Computed values

ZrTaSe2Te2 (P-3m1), Nb substituting for Ta, 14.3% Nb | v2-sregTM (remark: doubtful: the cells may differ in a second way, such as a distortion that only some of them made, so their differences needn't come from the stated change) | electronic density of states near the Fermi level (within about 0.4 eV): 0.409 states/eV per atom
Al1 Rh6 V1 (P4/mmm), Cu_Rh center (site 2 of 2), 1 in 24 | AM05 | electronic density of states near the Fermi level (within about 0.4 eV): 0.850 states/eV per atom
Ga1 Ni1 Y1 (Pnma), V_Y^0 center, 24-atom cell | r2SCAN meta-GGA | electronic density of states near the Fermi level (within about 0.4 eV): 0.633 states/eV per atom
Ag1 Bi2 Ir1 O8 (P2/m), Te_Bi center, 1 in 4 | OFR2 | electronic density of states near the Fermi level (within about 0.4 eV): 0.430 states/eV per atom
Al3 Fe1 Rh2 (P4/mmm) | WC | electronic density of states near the Fermi level (within about 0.4 eV): 0.553 states/eV per atom
Ag1 Ca2 Si3 (Fmmm) | optB86b-vdW | electronic density of states near the Fermi level (within about 0.4 eV): 0.235 states/eV per atom
Al1 B4 Mg1 (P6/mmm), In_Mg center, 1 in 4 | MS-B86bl | electronic density of states near the Fermi level (within about 0.4 eV): 0.101 states/eV per atom
Al3 Cu2 Ru1 (P4/mmm), C_i^0 center, 24-atom cell | HSE06 hybrid DFT | electronic density of states near the Fermi level (within about 0.4 eV): 0.146 states/eV per atom
Cu1 Pd12 Pt1 V2 (I4/mmm) | r2SCAN+SOC | electronic density of states near the Fermi level (within about 0.4 eV): 0.920 states/eV per atom
MgLaCuGa (F-43m), Ag substituting for Mg, 1 in 8 | r2SCAN meta-GGA | electronic density of states near the Fermi level (within about 0.4 eV): 0.392 states/eV per atom
Sn3 Sr2 Zn5 (P4mm), Sn_Zn^0 center (next to 2 Sn and 2 Zn), 30-atom cell | r2SCAN+D3(BJ) | electronic density of states near the Fermi level (within about 0.4 eV): 0.230 states/eV per atom
P1 Pt1 Y1 (P-6m2) | DFT-LDA | electronic density of states near the Fermi level (within about 0.4 eV): 0.395 states/eV per atom
Ge3 Nb3 Ti2 (P6_3/mcm), vanadium substituting for Ti, 1 in 8 | HISS (remark: doubtful: the cells may differ in a second way, such as a distortion that only some of them made, so their differences needn't come from the stated change) | electronic density of states near the Fermi level (within about 0.4 eV): 0.493 states/eV per atom
In7 Te4 Tl1 (Cm) | DFT-LDA | electronic density of states near the Fermi level (within about 0.4 eV): 0.305 states/eV per atom
Co9 Cu2 Ir15 Ru10 (P31m), middle pair | r2SCAN+rVV10 | electronic density of states near the Fermi level (within about 0.4 eV): 0.958 states/eV per atom | spin polarization near E_F: -0.16 % | total magnetization of the cell: 18.43 Bohr magnetons | highest spin magnetic moment among all atomic sites: 1.962 Bohr magnetons
As1 Rh1 Ti1 (P31m), V_As^0 center (next to 6 Rh and 3 Ti), 27-atom cell | r2SCAN+SOC | electronic density of states near the Fermi level (within about 0.4 eV): 0.719 states/eV per atom
SbTe5 (P2/m), Sn substituting for Sb, 1 in 4 | r2SCAN+SOC | electronic density of states near the Fermi level (within about 0.4 eV): 0.415 states/eV per atom
Al4 Fe3 Pt1 (P4/mmm), V_Fe^0 center (site 1 of 3), 32-atom cell | DFT (PBEsol) | electronic density of states near the Fermi level (within about 0.4 eV): 0.810 states/eV per atom | spin polarization near E_F: -30.02 % | highest spin magnetic moment among all atomic sites: 1.183 Bohr magnetons
magnesium germanide (P31m), H_i^0 center, 27-atom cell | DFT (PBEsol) | electronic density of states near the Fermi level (within about 0.4 eV): 0.212 states/eV per atom
Sr2CaAu2 (P4/mbm) | DFT (PBEsol) | electronic density of states near the Fermi level (within about 0.4 eV): 0.589 states/eV per atom
Ba4 Ga1 Ge7 (P-6m2) | WC | electronic density of states near the Fermi level (within about 0.4 eV): 0.528 states/eV per atom
Nb1 Re1 S2 Te2 (Imm2), V_S^0 center (next to 2 Nb and 1 Re), 36-atom cell | r2SCAN meta-GGA | electronic density of states near the Fermi level (within about 0.4 eV): 0.488 states/eV per atom
Ag4 Mg1 Y3 (P4/mmm), Sr_Y center (site 3 of 3), 1 in 12 | r2SCAN+SOC | electronic density of states near the Fermi level (within about 0.4 eV): 0.682 states/eV per atom
Cu2 La4 O1 (I4/mmm), F_O center, 1 in 5 | HSE06 hybrid DFT | electronic density of states near the Fermi level (within about 0.4 eV): 0.668 states/eV per atom
As1 Mn2 V1 (Fm-3m), P_As center, 1 in 8 | HSE06 hybrid DFT | electronic density of states near the Fermi level (within about 0.4 eV): 0.046 states/eV per atom
Ca2MgZnBi4 (I-4m2), neutral O interstitial, 32-atom cell | HSE06 hybrid DFT | electronic density of states near the Fermi level (within about 0.4 eV): 0.134 states/eV per atom
Mg1 O1 Sc3 (Pm-3m) | HSE06 hybrid DFT | electronic density of states near the Fermi level (within about 0.4 eV): 0.453 states/eV per atom | VRH shear modulus G: 70.01 GPa | VRH Young's modulus: 167.1 GPa | elastic stiffness constant C11: 162.3 GPa | elastic stiffness constant C12: 55.21 GPa | elastic stiffness constant C44: 83.78 GPa
famatinite-type Cu3AsSe4, Ag_Cu center (site 2 of 2), 1 in 12 | DFT (PBEsol) | electronic density of states near the Fermi level (within about 0.4 eV): 0.407 states/eV per atom
Ge2 Sb1 Te3 (P2_1/m) | vdW-DF-cx | electronic density of states near the Fermi level (within about 0.4 eV): 0.261 states/eV per atom
La2Ni4AgP3 (P-4m2), neutral La-on-Ni antisite (site 1 of 3), 30-atom cell | r2SCAN meta-GGA | electronic density of states near the Fermi level (within about 0.4 eV): 0.443 states/eV per atom
Mg2Cu3Ga (P63/mmc) | r2SCAN+D4 (remark: doubtful) | electronic density of states near the Fermi level (within about 0.4 eV): 0.242 states/eV per atom
ordered Hf0.75Ti0.25S0.5SeTe0.5 (Cm) | vdW-DF-C09 | electronic density of states near the Fermi level (within about 0.4 eV): 0.254 states/eV per atom